Computed values

When N on O's site in amorphous In-Ga-Zn oxide (In:Ga:Zn = 5:1:3) (at an O site originally bonded to Zn at 1.91 Å, Zn at 1.99 Å, In at 2.25 Å) is calculated with DD-PBE0 (remark: a learned potential made the glass; not checked against measurements, and a related check on crystals missed; one site in one model), the charge-state transition level (+/-) under the CBM is 0.71 eV and the charge-state transition level (+/-) referenced to the VBM is 1.93 eV.
We ran r2SCAN with semicore states on an O atom (bonded to 4 In at 2.14 to 2.26 Å) in a-In₂O₃ (defect-free, quenched sample 3) (remark: such values missed their lab check; a learned potential made the glass) and found that its oxygen-17 quadrupolar coupling C_Q is -2.16 MHz.
When Al-site Hf in alpha-Al₂O₃ in R3̄c (net spin 0 μB at charge +1 and 1 μB at charge 0) is calculated with HISS (remark: such values missed their lab check), the full width at half maximum of the emission band at 0 K for hole capture at charge 0 is 0.74 eV.
When ZrO₂:(La,Nb) in the polar Pca2₁ phase, on 6.25% and 6.25% of cation sites respectively ((001) film at -2% biaxial strain, one quasi-random Zr28La2Nb2O64 cell) is calculated with GGA-PBEsol (remark: not checked against measurements), the mean static dielectric constant at fixed strain is 27.7, the κ along the surface normal of the film (static, fixed strain) is 31.0, the mean high-frequency relative permittivity is 5.61, the static dielectric constant along the long a axis at fixed strain is 23.0, the b-axis static k value at fixed strain is 29.1 and the ε_33^S (static, polar axis c) is 31.0.